Computed values

Q: What does DFT (r2SCAN) give for the (11-20) surface plane of NiTeS2 in R-3m (3.4 Å slab)?
A: The calculated band gap Eg is 0.00 eV.